Calculated properties

the reaction Ru(cyclo[CCHCHCHCH])(Cp)* → Ru(Cp)* + cyclo[CCHCHCHCH]* on Al-terminated RuAl(100) was studied in r2SCAN+rVV10//rev-vdW-DF2 (remark: the same calculation in rev-vdW-DF2 missed its lab check), where its activation barrier from the adsorbed reactant equals 0.73 eV.

Within r2SCAN+rVV10, the reaction MoCl5 → MoCl4* + Cl* at a full inhibitor layer of dichlorodimethylsilane (bound by SiMe2Cl2 → SiC2H6* + 2 Cl*; 2.0 per nm²) on clean tungsten (110) surface (1.48 nm² cell) (remark: an unconfirmed saddle; the inhibitors move aside, over an unknown barrier) is found to have a Bader charge of the reacting Mo atom at the transition state of 1.12 e and a Bader charge of the reacting Cl atom at the transition state of -0.59 e.

Within HSE06 on r2SCAN geometries, a Zn atom (bonded to 4 O; 3.76 Å from the defect) at an O vacancy holding one H (charge +1; as H on metal; the missing O was bonded to 3 In and 1 Ga; nearest metals In at 2.2 Å, Ga at 2.3 Å, In at 2.3 Å, In at 2.7 Å and Ga at 3.6 Å) in amorphous InGaZnO4 (a-InGaZnO4) (remark: such values missed their lab check; a learned potential made the glass; the sign means little, as η is near 1) is found to have a quadrupole coupling C_Q of ⁶⁷Zn of 24.0 MHz.

Within optB88-vdW//r2SCAN+rVV10, the reaction Mo(CO)6 → Mo(CO)5* + CO* on clean molybdenum (110) surface (1.12 nm² cell) (remark: r2SCAN+rVV10 missed its lab check on barriers; a higher saddle may lie on the way; the adsorbed molecule has a nearly broken bond) is found to have an activation barrier (from the adsorbed state) of 0.19 eV.

an isolated neutral V–Pb atom pair (lowest electronic state found, the interaction energy over the bare nuclei's repulsion) was studied in scalar-relativistic r2SCAN (remark: not checked against measurements; r2SCAN's free V atom has a configuration that isn't the lowest in CCSD(T); lacks spin-orbit coupling, which matters here), where its screening function (1 Å apart) equals 0.00700, its screening function (1.1 Å apart) equals 0.00515, its screening function (1.2 Å apart) equals 0.00378, its screening function (1.3 Å apart) equals 0.00272, its screening function (1.4 Å apart) equals 0.00193 and its screening function (1.5 Å apart) equals 0.00136.

Within r2SCAN+rVV10, the reaction Si-H + HBr → Si-Br + H2 of one molecule with one Si-H bond in Si44N62H26 supercell representing amorphous SiN:H with 20 at% H (at one 1.48 Å bond picked as typical, with the attacked Si bonded to 1 H and 3 N, and the leaving H to 1 Si, at the transition state) (remark: the glass is a bond-switching model) is found to have a Bader charge of the attacked Si of 2.86 e, a Bader charge of the leaving H of 0.08 e, a Bader charge of the molecule's Br of -0.59 e and a Bader charge of the transferred H of -0.14 e.

Within r2SCAN ΔSCF on r2SCAN+rVV10 geometries, a C atom (in C9H27N3Sn; bonded to 3 H and N; one of 6 alike) of reacted Sn(iPr)(NMe2)3 (turned into C9H27N3Sn (with H2 from the slab, on O)) on α-cristobalite SiO2(101) surface with 4.9 single silanol groups per nm² (coverage 0.61 per nm²) (remark: its lab check passed, but had no case like this; other products may be lower) is found to have a core-level C 1s binding energy (from the vacuum level of the adsorbate-free surface, calibrated to one measured line) of 291.79 eV.

Within r2SCAN, vacancy-compensated Ba-doped ZrO2 (monoclinic, P21/c) with 3.12% Ba on cation sites and 1.56% vacancies on O sites (stress-free, one quasi-random Zr31BaO63 cell) is found to have a mean static permittivity (at fixed strain) of 20.6, a lowest principal static permittivity (at fixed strain) of 17.1, a middle principal static permittivity (at fixed strain) of 22.0 and a highest principal static permittivity (at fixed strain) of 22.7.

Within PBE0-D3(BJ)//ωB97X-D3(BJ), gaseous WCl(NH2) (name: amidochlorotungsten) (remark: the singlet is spin-contaminated, so the true gap may differ much; a ground state's spin is unsure) is found to have an electronic energy of the singlet relative to the quintet of 0.75 eV.

Within optB88-vdW//r2SCAN+rVV10, the reaction pyridine → C5H4N* + H* (by C-H scission) on OH-covered Cu2O(100) (5.6 bridging OH per nm²), a model for native Cu oxide (1.43 nm² cell) (remark: r2SCAN+rVV10 missed its lab check on barriers) is found to have an activation barrier (from the adsorbed state) of 1.69 eV and a transition-state energy (relative to the separated reactants) of 0.92 eV.

A Cl atom (bonded to Mo) of intact adsorbed MoO2Cl2 on bare AlN(10-10) (coverage 1.08 per nm²) was studied in r2SCAN ΔSCF on r2SCAN+rVV10 geometries (remark: its lab check passed, but had no case like this; partly dissociated, with a bond stretched by over 18%; at best metastable, as a reacted form is lower; less sure, as electrons probably drifted into a level that the hole pulls down), where its core-level Cl 2p3/2 binding energy (from the vacuum level of the adsorbate-free surface, calibrated to one measured line) equals 204.11 eV.

Within r2SCAN, an In atom (bonded to 5 O at 1.99 to 2.34 Å) in amorphous In2O3 (defect-free, quenched sample 3) (remark: such values missed their lab check, which had only other elements; a learned potential made the glass) is found to have a quadrupole coupling C_Q of ¹¹⁵In of -327 MHz and a field-gradient asymmetry η of 0.68.

Within PBEsol on r2SCAN geometries, slip by 1/2[1-11] on the (110) plane in CuPd (Pm-3m) (remark: not checked against measurements) is found to have a unstable stacking fault energy (also relaxed sideways) of 474 mJ/m².

Within PBE0-D3(BJ)//ωB97X-D3(BJ), the gas-phase dissociative ionization e⁻ + SeH(OEt) → Se(OEt)⁺ + H + 2 e⁻ (remark: not checked against measurements) is found to have a thermochemical threshold energy at 0 K of 11.36 eV.

the reaction Ir(CH2CHCH2)(CO)3(g) + 1/2 H2(g) → Ir(s) + CH3CHCH2(g) + 3 CO(g) was studied in optB88-vdW//rev-vdW-DF2 (remark: this method missed its lab check, putting depositions too far uphill), where its electronic reaction energy equals 1.31 eV, its reaction free energy with each gas at 1 bar (200 °C) equals -0.54 eV, its reaction free energy with each gas at 1 bar (300 °C) equals -0.91 eV and its reaction free energy with each gas at 1 bar (400 °C) equals -1.27 eV.

Within r2SCAN+rVV10, the reaction OH* + ethanedithiol → C2H5S2* + H2O (ethanedithiol = 1,2-ethanedithiol) on a-Al2O3 (7.2 OH/nm²) (1.11 nm² cell) (remark: this method missed its lab check on barriers; one patch of a glass that a learned potential made; the slab has a lower form) is found to have an activation barrier (from the adsorbed state) of 0.52 eV and a transition-state energy (relative to the separated reactants) of -0.54 eV.

Within r2SCAN, lead on the silicon site in β-silicon nitride (charge -2) is found to have a Bader charge of Si (one atom 3.7 Å from the defect's centre) of 3.07 e and a Bader charge of Si (one atom 3.9 Å from the defect's centre) of 3.07 e.

Within optB88-vdW//r2SCAN+rVV10, the reaction Mo(NMe2)4 → Mo(NMe2)3* + NMe2* (Mo(NMe2)4 = tetrakis(dimethylamido)molybdenum) on bare TiN(100) slab (1.16 nm² cell) (remark: r2SCAN+rVV10 missed its lab check on barriers; a higher saddle may lie on the way; a structure isn't fully relaxed; crowded by its periodic images; the path was followed in a higher electronic state) is found to have an activation barrier (from the adsorbed state) of 0.69 eV and a transition-state energy (relative to the separated reactants) of -2.14 eV.

A C atom (bonded to 3 H and B; C-B 1.61 Å; one of 2 alike) of intact adsorbed BMe3 on Ru(0001), with a quarter layer of O in hcp hollows (2×2) (coverage 0.99 per nm²) was studied in r2SCAN+rVV10, where its shortest bond length C-H equals 1.09 Å, its longest bond length C-H equals 1.10 Å and its height above the adsorbate-free surface's top heavy atom equals 2.3 Å.

gaseous SiPhCl3 (name: trichloro(phenyl)silane) was studied in ωB97M-V without VV10//ωB97X-D3(BJ) (remark: not checked against measurements), where its mean static electronic polarizability equals 19.8 Å³.

The reaction O-H* + HfCpCl3 → O-HfCl3* + CpH (HfCpCl3 = trichloro(cyclopentadienyl)hafnium) at a full inhibitor layer of bis(dimethylamino)dimethylsilane (bound by SiMe2(NMe2)2 + H* → SiC4H12N* + C2H7N; 1.7 per nm²), less one molecule per cell, on a-HfO2 (6.7 OH/nm²) (1.19 nm² cell, gas at 10 Pa) was studied in transition-state theory on HSE06-D3(BJ)//r2SCAN+rVV10 (remark: not checked against measurements; a higher saddle may lie on the way; an unconfirmed saddle; one patch of a glass that a learned potential made; other bonds change too; with estimated vibrations), where its Arrhenius activation energy of the reaction from the adsorbed state (250 °C) equals 0.56 eV, its log10 of the rate constant of the reaction from the adsorbed state in s⁻¹ (250 °C) equals 7.7 and its log10 of the reaction probability per collision (250 °C) equals 0.0.

Li on Sn's site in rutile SnO2 (P42/mnm) (charge -3, no free-carrier scattering, averaged over directions) was studied in r2SCAN + T-matrix and Boltzmann transport (remark: this method missed its lab check on dopants that give free carriers; the defect's scattering is probably a little low), where its lattice thermal conductivity at 300 K (1e17 defects/cm³) equals 47.1 W/(m K), its lattice thermal conductivity at 300 K (1e18 defects/cm³) equals 46.8 W/(m K), its lattice thermal conductivity at 300 K (1e19 defects/cm³) equals 44.0 W/(m K), its lattice thermal conductivity at 300 K (1e20 defects/cm³) equals 30.3 W/(m K) and its lattice thermal conductivity at 300 K (1e21 defects/cm³) equals 12.5 W/(m K).

Within RPBE at r2SCAN's lattice, the gold–oxygen complex (Au_{Si}–O_{i}) in diamond cubic silicon (Fd-3m) (charge -1, Cs symmetry) is found to have a mean distance from O to 2 Si neighbours (for the defect's O, 64-site cell, one k-point) of 1.637 Å.

Within rev-vdW-DF2//r2SCAN+rVV10, hexafluoroacetylacetone (enol) adsorbed on bare monoclinic ZrO2(-111) (coverage 0.75 per nm², intact) (remark: not checked against measurements; at best metastable, as a reacted form is lower in r2SCAN+rVV10) is found to have an adsorption energy (negative if bound) of -1.94 eV.